Computed values

According to PBEsol, a neutral Sc vacancy in LaY2ScIn4 (R-3m) (32-atom cell, from the pure elements) has a formation energy of 1.41 eV. According to PBEsol, a bromine-for-oxygen substitution in α-silver gallate (R3̄m, #166) (sublattice concentration 1/14) has a substitution energy of 3.92 eV. According to HSE06+D3(BJ), a sheet of InSbTe3 (Pnma) (1 layer) has a calculated smallest direct gap of 1.500 eV and a hole mass (harmonic mean over directions) of 0.340 m_e. At the mTASK level, Au2 Sb1 Te1 (R3̄m, #166) shows a density of states within about 0.2 eV of the Fermi level of 0.477 states/eV per atom and a mean Fermi velocity of 10.08 10⁵ m/s. At the rMS-RPBEl level, Mg2ZrRh (P4mm) (remark: doubtful: it includes the strain energy of another functional's geometry) shows a formation energy of -0.36 eV/atom. At the r²SCAN level, Mg3HgZn2S6 (Cm) shows a lattice constant a of 14.75 Å, a lattice constant b of 3.965 Å and a lattice constant c of 9.404 Å. According to PBEsol, the neutral sodium self-interstitial in Na3 O4 Pu1 (Fmmm, #69) (cell size N_atoms = 32) has a largest shift of a host atom of 0.673 Å. At the HSE06 level, Au4AgZn2Al (R-3m) shows a density of states within about 0.4 eV of the Fermi level of 0.225 states/eV per atom. At the r2SCAN+SOC level, In3 Mg1 Sn2(010) surface (Cmmm, #65) (slab thickness = 21.4 Å) (remark: doubtful: it includes the strain energy of another functional's geometry) shows a surface energy of 0.29 J/m2. At the r2SCAN+SOC level, a carbon-for-selenium substitution (site 1 of 4) in 4Hc-tantalum(IV) selenide (sublattice concentration 1/24) (remark: doubtful: it includes the strain energy of another functional's geometry) shows a substitution energy of 2.60 eV. At the r2SCAN+SOC level, a bismuth-for-scandium substitution (4-fold site) in Co2 Sc5 Te1 (Fmmm, #69) (sublattice concentration 1/20) shows a density of states within about 0.4 eV of the Fermi level of 0.900 states/eV per atom. At the optPBE-vdW level, La substituting for Sc in ScNbC2 (P63/mmc) (1 in 8) shows a substitution energy of 3.52 eV. According to PBEsol, Ca1 Ga1 Ni2 (P6₃/mmc, #194) has a bulk modulus of 72 GPa. According to PBEsol, Hf2 Ni1 Zr1 (Pnma, #62) has a density of states within about 0.4 eV of the Fermi level of 1.044 states/eV per atom. At the PBEsol level, Fe7 Mn1 (I4/mmm, #139) shows a transverse speed of sound in a polycrystal of 3.618 km/s and an elastic Debye temperature of 543.8 K. At the HSE06+D3(BJ) level, Bi3 S4 (R3̄m, #166) (remark: doubtful: it includes the strain energy of another functional's geometry) shows a formation energy of -0.37 eV/atom. According to PBEsol, a neutral magnesium-on-palladium antisite in Ga1 Mg1 Pd2 (P4/mmm, #123) (32-atom cell, chemical potentials of the pure elements) has a formation energy of 1.28 eV. At the AM05 level, the neutral zinc vacancy in Hf1 Sc2 Zn6 (P6/mmm, #191) (cell size N_atoms = 27) shows a density of states within about 0.4 eV of the Fermi level of 0.727 states/eV per atom. At the PET-OMAD-S+D3(BJ) (machine-learned potential) level, a zirconium-for-scandium substitution (4-fold site) in Ag1 Sc5 Se8 (I4̄m2, #119) (sublattice concentration 1/10) shows a substitution energy of 1.47 eV. At the BEEF-vdW level, a slab model of the (112̄0) surface of Ga4 N3 P1 (approximately 8 Å thick, indexed in the unit cell of the ordered structure) shows an ionization potential of 5.14 eV. At the HSE06 level, ordered W₀.₅Mo₀.₅(100) surface (P4/nmm, #129) (slab thickness = 6.7 Å) (remark: doubtful: it includes the strain energy of another functional's geometry) shows a surface energy of 3.61 J/m2. According to MS-PBEl, Cr1 W1 (P4/nmm, #129) has a calculated band gap of 0.00 eV. According to vdW-DF3-opt2, ZnSiO3 (Pnc2) has an electron effective mass of 0.32 m_e. According to optB86b-vdW, Au1 Ba1 Ni1 P1 (P4/nmm, #129) has a density of states within about 0.2 eV of the Fermi level of 0.648 states/eV per atom.